DFT results

Q: What does r2SCAN+rVV10 give for tetragonal CsInBr4 [P4/n]?
A: The calculated density is 4.41 g/cm^3, the energy above the convex hull of competing phases is 26 meV atom⁻¹ and the cohesive energy is 2.95 eV/atom.

Q: What does r2SCAN+rVV10 give for orthorhombic CdSnSCl2 [Cmcm]?
A: The mean atomic volume is 24.6 Å3/atom.

Q: What does HSE06 give for YbLuO3 [R3c]?
A: The calculated minimum direct band gap is 4.96 eV.

Q: What does PBE give for orthorhombic Na5BO4 [Pmmn]?
A: The calculated density is 2.52 g/cm^3, the energy above the convex hull of competing phases is 168 meV atom⁻¹ and the cohesive energy is 3.98 eV/atom.

Q: What does r²SCAN give for rhombohedral LiCrSe2 [R-3m]?
A: The calculated density is 4.85 g/cm^3 and the cohesive energy is 3.63 eV/atom.

Q: What does HSE06 give for TlInO2F2 [F222]?
A: The calculated minimum direct band gap is 1.77 eV.

Q: What does r2SCAN+rVV10 give for tetragonal Cs2HgCl4 [I4/mmm]?
A: The calculated density is 4.25 g/cm^3 and the cohesive energy is 2.82 eV/atom.

Q: What does PBE give for Cs4NiAu2O2 [I4/mmm]?
A: The calculated density is 5.05 g/cm^3, the energy above the convex hull of competing phases is 13 meV atom⁻¹ and the cohesive energy is 2.98 eV/atom.

Q: What does r2SCAN+rVV10 give for orthorhombic CsRbCuSb [Ama2]?
A: The net spin moment is 0.00 μB per atom.

Task: estimate the PBE result for cubic Rb2NiMnBr6 [Fm-3m] (compare: mixture).
Answer: volume per atom (PBE) 28.94 Å3/atom, formation energy (DFT-PBE) -1.038 eV/atom and maximum atomic magnetic moment (PBE) 4.16 μB

Task: estimate the r2SCAN+rVV10 result for tetragonal NaAg2SI [P4/mbm].
Answer: net spin moment 0.00 μB per atom

Q: What does PBE give for orthorhombic CeRu2B2 [Fddd]?
A: The calculated density is 8.23 g/cm^3, the energy above the convex hull of competing phases is 1 meV atom⁻¹, the cohesive energy is 6.60 eV/atom and the Fermi-level density of states is 0.79 per eV per atom.

Q: What does HSE06 give for cubic KMo2F7 [Fm-3m]?
A: The maximum local moment m_max is 1.71 μB, the μ_0M is 0.00 T and the energy of the lowest non-ferromagnetic order relative to the ferromagnetic state is -135 meV per magnetic atom.

Q: What does r2SCAN+U+rVV10 give for MnNbBr6 [Pnnm]?
A: The calculated density is 4.43 g/cm^3.

Q: What does r²SCAN give for rhombohedral ScBO3 [R32]?
A: The calculated density is 3.28 g/cm^3, the energy above the convex hull of competing phases is 68 meV atom⁻¹ and the cohesive energy is 6.95 eV/atom.
Experiment gives ScBO3 (calcite type, R-3c) a density of 3.45 g/cm³.

Q: What does the learned potential PET-MAD, at its own relaxed structure and not DFT's give for tetragonal Sr5Ac2O8 [I4/mmm]?
A: The V_0 (MLIP-relaxed structure) is 18.46 Å3/atom, the formation energy ΔE_f with structures relaxed and evaluated by a machine-learned interatomic potential is -3.011 eV/atom and the ΔE_MLIP vs. competing phases (all phases MLIP-relaxed) is 171 meV atom⁻¹.